DFT results

Task: estimate the r²SCAN result for Sc6RhO12 (R-3).
Answer: 15 component of the elastic stiffness tensor in Voigt notation 15.3 GPa

Q: What does r²SCAN give for FeNi₁₄Ir (Amm2, no. 38)?
A: The μ0M is 0.93 T and the spin polarization P at the Fermi energy is -70 %.